[SOGGA] (10-10)-oriented hexagonal InFe3 surface [P6_3/mmc, #194], 9.3 Å thick: calculated band gap = 0.00 eV